DFT results

compound	system	method	remark	result
Ir(Me-amd)(CO)2 + CH3CH2I → Ir(Me-amd)(C2H5)I(CO)2 oxidative addition in the gas phase	Me-amd: N,N'-dimethylacetamidinate	ωB97X-D3(BJ)	the path may end in a higher isomer of the product	C···I distance for the cleaved bond in the product 4.83 Å; Mayer's bond order for the ruptured carbon-iodine bond in the reaction product 0.14; r(Ir–C) for the bond formed in the product 2.11 Å; Mayer bond order of the product's new iridium–carbon bond 0.82; r(Ir–I) for the bond formed in the product 2.73 Å; Mayer bond order of the product's new iridium–iodine bond 0.65
reactant complex of the gas-phase oxidative addition Ir(EtCp)(CO) + CH3CH2I → Ir(C2H5)(EtCp)I(CO)	2S+1 = 3	ωB97X-D3(BJ)	-	C–I distance (bond broken in the reaction) 2.13 Å; Mayer bond order of the C–I bond broken in the reaction 1.02; distance between the Ir and C atoms that become bonded in the reaction 3.65 Å; MBO of the Ir–C bond that forms in the reaction 0.00; distance between the Ir and I atoms that become bonded in the reaction 3.04 Å; MBO of the Ir–I bond that forms in the reaction 0.25
the gas-phase oxidative addition Ir(hfac)(CO) + CH3CH2I → Ir(C2H5)(hfac)I(CO)	hfac: hexafluoroacetylacetonate	ωB97X-D3(BJ)	-	C···I distance for the cleaved bond in the product 3.44 Å; Mayer's bond order for the ruptured carbon-iodine bond in the reaction product 0.04; r(Ir–C) for the bond formed in the product 2.06 Å; Mayer bond order of the product's new iridium–carbon bond 0.98; r(Ir–I) for the bond formed in the product 2.57 Å; Mayer bond order of the product's new iridium–iodine bond 0.95